With r2SCAN, we obtain for In11Ba3 (Immm, no. 71) a width of the hyperbolic region of 0.00 eV and an average interband contribution to Im(ε) in the 800–2500 nm range of 44.